| compound | case | theory | remark | result |
|---|---|---|---|---|
| P-on-Mo substitution at the tetragonal-MoSi₂(110)/α-quartz-SiO₂(0001) coincidence interface, O-terminated on the SiO₂ side | area per solute 1.59 nm², supercell with 9:7 surface cells, rotation angle 19°, in-plane strains in SiO₂ of 4.4% and 4% | r2SCAN meta-GGA | not checked against measurements; an idealized interface, with no sites tried inside the SiO2; the partner has distorted | lowest segregation energy, referenced to a substitutional site in bulk MoSi₂ (negative values favour segregation) -6.69 eV |
| Al_Mo substitutional defect at the (114) symmetric [11̄0]-tilt grain boundary in C11b MoSi₂ | solute swapped for a Mo atom 2.6 Å from the plane of the boundary, one per 0.81 nm² of boundary area | r2SCAN meta-GGA | not checked against measurements | ΔE_seg from a substitutional site in bulk MoSi₂ (negative = attractive) -0.86 eV |